We ran DFT (PBEsol) on a substitutional Zn impurity at the Al site in Al2AuCa in Cmcm, orthorhombic (1 of 16 replaced) and found that its electronic DOS in a window of about ±0.4 eV centered on the Fermi energy is 0.348 states/eV per atom.
We ran DFT (LDA) on BiSiTe3 in P-31m, trigonal and found that its average volume per atom is 31.6 Å^3/atom.
When a (11-20) slab of PtSbSe in P3m1, trigonal (3.9 Å thick film) is calculated with DFT (r2SCAN), the average nearest-neighbor distance is 2.517 Å, the vertical distance between the film's topmost and bottommost nuclei is 2.252 Å and the smallest interatomic separation is 2.489 Å.
When CCrNa3O7Si in P21/m, monoclinic is calculated with PET-OMat-S+D3(BJ) (machine-learned potential), the G_VRH is 29.86 GPa, the E_Hill is 79.59 GPa, the VRH Poisson's ratio is 0.333, the polycrystalline longitudinal sound velocity is 6.305 km/s, the isotropic aggregate VS is 3.157 km/s and the ΘD (elastic) is 465.2 K.
When a substitutional Mo impurity at the Zr site (7-fold site) in CoSi3Zr3 in C2/m, monoclinic (1 of 18 replaced) is calculated with BLYP (remark: doubtful: it includes the strain energy of another functional's geometry), the energy of substitution is 1.74 eV.
We ran DFT (r2SCAN) on a neutral Ni vacancy (site 2 of 2) in CsNiF3 in R3m (30-atom cell) and found that its average outward breathing displacement of the defect's nearest neighbours is 0.289 Å and its maximum change in position of a host atom is 0.338 Å.
We ran DFT (LDA) on a substitutional Sb impurity at the Sn site in IrMgRuSn in F-43m, cubic (doped with 25% antimony) and found that its electronic DOS in a window of about ±0.4 eV centered on the Fermi energy is 0.309 states/eV per atom.
When a neutral Pb vacancy in Sr2TiPbO6 in P21/c (40-atom cell) is calculated with BEEF-vdW, the net magnetic moment of the simulation cell (spin only) is 4 μ_B and the largest local magnetic moment (spin contribution) is 0.629 μ_B.
When a (10-10) slab of Ca2Pd in P-62m, hexagonal (20.5 Å thick film) is calculated with DFT (PBEsol), the WF is 2.71 eV.
We ran DFT (r2SCAN) on a (11-20) slab of AlAsC2Nb4 in P-6m2, hexagonal (6.4 Å thick film) and found that its WF is 3.79 eV.
When a (100) slab of Cu2InSn in Pmmn, orthorhombic (8.1 Å thick film) is calculated with rMS-RPBEl, the WF is 4.27 eV.
We ran GAM on a neutral C monovacancy in AlC2Ta2Ti in P63/mmc, hexagonal (48-site supercell, all Δμ = 0 relative to the elemental phases) (remark: doubtful: it includes the strain energy of another functional's geometry) and found that its E_form is 0.72 eV.
We ran PET-OMAD-S (machine-learned potential) on a (11-20) slab of SeTeTlY in P-6m2, hexagonal (10.5 Å thick film) and found that its surface energy σ is 0.53 J/m2.
We ran BLYP on AgInHfS3 in Cmcm and found that its calculated VBM–CBM gap is 0.83 eV.
When a neutral N monovacancy (site 6 of 8) in Ge3N8Si3 in P3, trigonal (28-atom simulation cell) is calculated with DFT (PBEsol) (remark: doubtful: the moment doesn't fit the electron count, so bands are partly filled on this k-mesh), the calculated width of the largest electronic gap close to EF is 2.514 eV and the calculated ε(lowest unoccupied) − ε(highest occupied) is 0.000 eV.
When a substitutional B impurity at the Ga site (site 2 of 3) in Ga5In2Sb7 in I-4m2, tetragonal (1 of 10 replaced) is calculated with SevenNet-l3i5 (machine-learned potential), the energy of substitution is 1.79 eV.
We ran PET-OMat-S (machine-learned potential) on a neutral Sn antisite on the Rh site (site 1 of 3) in AgRh4Sn3Sr2 in P-4m2, tetragonal (30-site supercell, all Δμ = 0 relative to the elemental phases) and found that its E_form is 1.44 eV.
When Ga3InS2Se2 in Cm, monoclinic is calculated with HSE06+D3(BJ), the calculated VBM–CBM gap is 1.80 eV.
We ran DFT (r2SCAN) on a substitutional Bi impurity at the Sc site in C3Sc4 in I-43d, cubic (1 of 16 replaced) and found that its lattice constant a is 7.280 Å, its mean dopant-site bond length (CN = 3) is 2.334 Å and its change in cell volume per atom is 2.558 %.
We ran PET-OMAD-S (machine-learned potential) on a neutral Nb self-interstitial in Hf3NbS8 in P-3m1, trigonal (36-site supercell, all Δμ = 0 relative to the elemental phases) (remark: doubtful: it includes the strain energy of another functional's geometry) and found that its E_form is -1.52 eV.
When a substitutional Hf impurity at the La site in rhombohedral perovskite CuLaO3 (1 of 8 replaced) is calculated with DFT (r2SCAN), the electronic DOS in a window of about ±0.4 eV centered on the Fermi energy is 0.277 states/eV per atom.
When a sheet of Sn2NiF6 in P-3 (1 layer) is calculated with HISS, the hole effective mass (harmonic mean over directions) is 4.608 m_e and the largest local magnetic moment (spin contribution) is 1.815 μ_B.
When a sheet of WMo2Se4Te2 in Cm (2 layers) is calculated with r2SCAN+D3(BJ) (remark: doubtful), the hole effective mass (harmonic mean over directions) is 0.604 m_e.
We ran HSE12s on C4HfTa3 in Cmmm, orthorhombic and found that its electronic DOS in a window of about ±0.4 eV centered on the Fermi energy is 0.242 states/eV per atom.